First-principles data

According to r²SCAN, orthorhombic Ba3Pb2(BO3)3Br (C222_1) has a shear modulus μ of 24 GPa and an E-modulus of 63 GPa. According to r²SCAN, tetragonal NdCr2Ge2N (P4/mmm) has a shear modulus μ of 75 GPa and an E-modulus of 187 GPa. According to r2SCAN+rVV10, stannite Cu2HgSnSe4 (I-42m) has a shear modulus μ of 21 GPa and an E-modulus of 56 GPa. According to r2SCAN+rVV10, tetragonal K5CuO2S (P4/mmm) has a shear modulus μ of 13 GPa and an E-modulus of 34 GPa. According to r²SCAN, rhombohedral Zr3Co8Cu (R3m) has a shear modulus μ of 38 GPa and an E-modulus of 106 GPa. At the r²SCAN level, Sc2GaP (Cmcm) shows a shear modulus μ of 52 GPa and an E-modulus of 130 GPa. At the GGA-PBEsol level, monoclinic NiOsSb6 (C2/m) shows a shear modulus μ of 56 GPa and an E-modulus of 141 GPa. At the r2SCAN+rVV10 level, Ni2BiTe (P-6m2) shows a shear modulus μ of 44 GPa and an E-modulus of 116 GPa. According to r²SCAN, cubic LiDyPd6O8 (Pm-3) has a shear modulus μ of 36 GPa and an E-modulus of 100 GPa. According to r²SCAN, AgSn2Sb3 (Cc) has a shear modulus μ of 18 GPa and an E-modulus of 48 GPa. According to r²SCAN, CuAlTeSe (Cc) has a shear modulus μ of 29 GPa and an E-modulus of 76 GPa. At the r²SCAN level, monoclinic Ti4Ta2C5 (C2/m) shows a shear modulus μ of 170 GPa and an E-modulus of 410 GPa. At the r²SCAN level, monoclinic LiUNbO6 (P2_1/c) shows a shear modulus μ of 55 GPa and an E-modulus of 140 GPa. At the GGA-PBEsol level, tetragonal Sc4Mg3Cu (P4/mmm) shows a shear modulus μ of 29 GPa and an E-modulus of 75 GPa. According to r2SCAN+U, SrMn(SeO3)2 (P21/c) has a shear modulus μ of 19 GPa and an E-modulus of 48 GPa. At the r²SCAN level, cubic BaPdGa (P2_13) shows a shear modulus μ of 9 GPa and an E-modulus of 26 GPa. According to r²SCAN, monoclinic In12RuV3O28 (Cm) has a shear modulus μ of 67 GPa and an E-modulus of 177 GPa. According to LDA, orthorhombic FeAg24Sn7 (Imm2) has a shear modulus μ of 32 GPa and an E-modulus of 87 GPa. At the r²SCAN level, hexagonal NaSrP (P-62m) shows a shear modulus μ of 32 GPa and an E-modulus of 75 GPa. According to r2SCAN+rVV10, orthorhombic KPr2AgS4 (Cmcm) has a shear modulus μ of 26 GPa and an E-modulus of 67 GPa. At the r²SCAN level, hexagonal NaGeAs (P6_3mc) shows a shear modulus μ of 26 GPa and an E-modulus of 64 GPa. According to r²SCAN, rock-salt LaSb has a shear modulus μ of 33 GPa and an E-modulus of 82 GPa. At the r2SCAN+rVV10 level, calcium-ferrite-type CaGa2O4 (Pnma) shows a shear modulus μ of 106 GPa and an E-modulus of 269 GPa. According to r²SCAN, tetragonal Ta5Ge3 (I4/mcm) has a shear modulus μ of 119 GPa and an E-modulus of 301 GPa. According to r²SCAN, orthorhombic TiMo3B4 (Amm2) has a shear modulus μ of 208 GPa and an E-modulus of 507 GPa. At the GGA-PBEsol level, rhombohedral Ca2Pd3Al (R-3m) shows a shear modulus μ of 41 GPa and an E-modulus of 107 GPa. According to r²SCAN, tetragonal Pd14AgSb (P4/mmm) has a shear modulus μ of 42 GPa and an E-modulus of 118 GPa. According to r²SCAN, rock-salt LaTe has a shear modulus μ of 23 GPa and an E-modulus of 62 GPa. At the r2SCAN+U level, zircon-type ScVO4 (I4_1/amd) shows a shear modulus μ of 47 GPa and an E-modulus of 129 GPa. At the r²SCAN level, Rh3Te2 (Cmcm) shows a shear modulus μ of 56 GPa and an E-modulus of 150 GPa. At the r2SCAN+U+rVV10 level, monoclinic InVTe2O8 (P2_1/c) shows a shear modulus μ of 33 GPa and an E-modulus of 81 GPa. At the r²SCAN level, orthorhombic LaNiAg (Cmcm) shows a shear modulus μ of 23 GPa and an E-modulus of 62 GPa.